r²SCAN+rVV10 run on L10 NbIr(100)/monoclinic Al2O3(100) interface finished: shortest nearest-neighbor distance across the interface = 2.27 angstrom, interface dipole potential = 1.09 eV
r²SCAN+rVV10 run on orthorhombic Fe3Al2Si4(001)/monoclinic BiSe2(10-1) interface finished: shortest nearest-neighbor distance across the interface = 2.33 angstrom, interface dipole potential = -1.71 eV
r²SCAN+rVV10 run on I4/mmm VNi3(112) on I41/amd TbPO4(110) finished: shortest nearest-neighbor distance across the interface = 2.03 angstrom, interface dipole potential = 0.97 eV
r²SCAN+rVV10 run on Fm-3m Pt(100) on I23 Bi12SiO20(110) finished: shortest nearest-neighbor distance across the interface = 2.05 angstrom, interface dipole potential = 1.38 eV
r²SCAN+rVV10 run on Pm-3m LaPd3(111) on R-3m GeSb2Te4(0001) finished: shortest nearest-neighbor distance across the interface = 2.66 angstrom, interface dipole potential = -1.24 eV
r²SCAN+rVV10 run on β′-NbRu(101)/trirutile MgSb2O6(100) interface finished: shortest nearest-neighbor distance across the interface = 2.11 angstrom, interface dipole potential = -1.55 eV
r²SCAN+rVV10 run on tetragonal TaP(001)/orthorhombic MgGeN2(100) interface finished: shortest nearest-neighbor distance across the interface = 1.98 angstrom, interface dipole potential = 0.90 eV
r²SCAN+rVV10 run on α-Ti3AlC2(0001)/MoSi2-type OsAl2(001) interface finished: shortest nearest-neighbor distance across the interface = 2.55 angstrom, interface dipole potential = 1.41 eV
r²SCAN+rVV10 run on rhombohedral Bi(01-12)/monoclinic SrSiO3(10-1) interface finished: shortest nearest-neighbor distance across the interface = 2.40 angstrom, interface dipole potential = 0.21 eV
r²SCAN+rVV10 run on R-3c Al2O3(01-12) on I-42d SiO2(001) finished: shortest nearest-neighbor distance across the interface = 1.68 angstrom, interface dipole potential = -2.17 eV
r²SCAN+rVV10 run on pyrite-type PdAs2(110)/orthorhombic Ag2SO4(011) interface finished: shortest nearest-neighbor distance across the interface = 2.34 angstrom, interface dipole potential = -0.50 eV
r²SCAN+rVV10 run on tetragonal NbP(101)/rhombohedral InF3(01-12) interface finished: shortest nearest-neighbor distance across the interface = 2.04 angstrom, interface dipole potential = -1.46 eV
r²SCAN+rVV10 run on cubic TiN(100)/cubic AgSbF6(100) interface finished: shortest nearest-neighbor distance across the interface = 1.84 angstrom, interface dipole potential = -2.20 eV
r²SCAN+rVV10 run on Pm-3m ScAl3(110) on Fm-3m HfO2(110) finished: shortest nearest-neighbor distance across the interface = 1.90 angstrom, interface dipole potential = 1.39 eV
r²SCAN+rVV10 run on face-centered cubic Ag(111)/orthorhombic Ta3N5(001) interface finished: shortest nearest-neighbor distance across the interface = 2.25 angstrom, interface dipole potential = 0.67 eV
r²SCAN+rVV10 run on hexagonal La(0001)/orthorhombic Sc2S3(001) interface finished: shortest nearest-neighbor distance across the interface = 2.74 angstrom, interface dipole potential = -0.89 eV
r²SCAN+rVV10 run on hexagonal TaS2(0001)/tetragonal Sr3SiO5(101) interface finished: shortest nearest-neighbor distance across the interface = 1.57 angstrom, interface dipole potential = 1.97 eV
r²SCAN+rVV10 run on Fdd2 Y3Ge5(010) on P3221 SiO2(10-10) finished: shortest nearest-neighbor distance across the interface = 2.16 angstrom
r²SCAN+rVV10 run on Pbam Ti9Se2(100) on Ia-3 Dy2O3(110) finished: shortest nearest-neighbor distance across the interface = 1.82 angstrom, interface dipole potential = 2.50 eV
r²SCAN+rVV10 run on Pm-3m ScAl3(110) on P-3m1 CaMg2N2(10-11) finished: shortest nearest-neighbor distance across the interface = 1.84 angstrom, interface dipole potential = 2.50 eV
r²SCAN+rVV10 run on hexagonal V2AlC(0001)/cubic NbRuSb(110) interface finished: shortest nearest-neighbor distance across the interface = 2.51 angstrom, interface dipole potential = 0.81 eV
r²SCAN+rVV10 run on Fd-3m SrPd2(111) on P-3m1 HfSe2(0001) finished: shortest nearest-neighbor distance across the interface = 2.41 angstrom, interface dipole potential = -2.19 eV
r²SCAN+rVV10 run on orthorhombic Y3Ge5(011)/monoclinic InGa3N4(010) [wurtzite (11-20)] interface finished: shortest nearest-neighbor distance across the interface = 1.95 angstrom, interface dipole potential = -0.03 eV
r²SCAN+rVV10 run on fcc Ni(111)/rhombohedral GeSb2Te4(0001) interface finished: shortest nearest-neighbor distance across the interface = 2.57 angstrom, interface dipole potential = 0.54 eV
r²SCAN+rVV10 run on γ′-Cu3Al(100)/orthorhombic SrCaSi(100) interface finished: shortest nearest-neighbor distance across the interface = 2.68 angstrom, interface dipole potential = 2.73 eV
r²SCAN+rVV10 run on hexagonal NdGa2(0001)/cubic CeO2(111) interface finished: shortest nearest-neighbor distance across the interface = 2.24 angstrom, interface dipole potential = -1.30 eV
r²SCAN+rVV10 run on fluorite-type PtIn2(110)/monoclinic Cu2SiS3(010) interface finished: shortest nearest-neighbor distance across the interface = 2.38 angstrom, interface dipole potential = -0.50 eV
r²SCAN+rVV10 run on Im-3m Nb(110) on Cm InGa3N4(010) [wurtzite (11-20)] finished: shortest nearest-neighbor distance across the interface = 2.01 angstrom, interface dipole potential = 0.69 eV
r²SCAN+rVV10 run on orthorhombic Sr2Ta2O7(010)/orthorhombic Au2O3(110) interface finished: shortest nearest-neighbor distance across the interface = 2.04 angstrom
r²SCAN+rVV10 run on cubic VN(100)/rhombohedral NaTlO2(10-14) interface finished: shortest nearest-neighbor distance across the interface = 1.64 angstrom, interface dipole potential = -0.12 eV
r²SCAN+rVV10 run on cubic NiAl(110)/tetragonal LaOF(101) interface finished: shortest nearest-neighbor distance across the interface = 1.83 angstrom, interface dipole potential = 1.63 eV
r²SCAN+rVV10 run on pyrite-type PdSb2(100)/cubic Si(111) interface finished: shortest nearest-neighbor distance across the interface = 2.49 angstrom